[r2SCAN-L] CaHfIr (space group P4/nmm): N(E) within ~0.4 eV of EF = 0.896 states/eV per atom